First-principles data

According to DFT (r2SCAN), Li on top of Ge (110) has a γ_int of -1.75 J/m^2. At the r2SCAN+rVV10 with HSE06 band edges level, the P6_3/mmc Ru (0001)/R3m InGaZnO4 (11-20) interface (remark: this method failed a lab check: a barrier's change between two metals on one substrate) shows an n-type SBH of 0.162 eV and a p-type SBH of 2.82 eV. At the r2SCAN+rVV10 with HSE06 band edges level, a film of P6_3/mmc AgCoO2 (0001) on F-43m BN (111)B shows a barrier height for holes going from AgCoO2 to BN of 1.10 eV and a barrier height for electrons going from BN to AgCoO2 of -1.90 eV. According to r2SCAN+rVV10, C2/c YNbO4 (010) with a F-43m AlP (110) overlayer has a work of separation W_sep of 0.913 J/m^2, a shortest film–substrate distance of 1.82 Å and an interface dipole of 1.14 eV. At the r2SCAN+rVV10 with HSE06 band edges level, Fm-3m Ag(110) on R-3m NaYS2(10-14), fit 4 (remark: this method failed a lab check: a barrier's change between two metals on one substrate) shows an n-type SBH of 0.549 eV and a p-type SBH of 2.63 eV. According to r2SCAN+rVV10, Fm-3m Co2FeGa (111) with a Fm-3m Al (110) overlayer, fit 4 has a work of separation W_sep of 4.41 J/m^2, a shortest film–substrate distance of 2.29 Å and a work function difference (Al minus Co2FeGa) of -0.0280 eV. According to r2SCAN+rVV10, P21/c La2Si2O7(001) on Pnma BaCu2Se2(100) has a work of separation W_sep of 0.874 J/m^2, a shortest film–substrate distance of 1.88 Å and an interface dipole of -0.426 eV. At the r2SCAN+rVV10 level, C2/c Ta2O5 (111) with a P6_3/mmc Hf2S (0001) overlayer shows a shortest film–substrate distance of 2.02 Å and an interface dipole of 0.379 eV.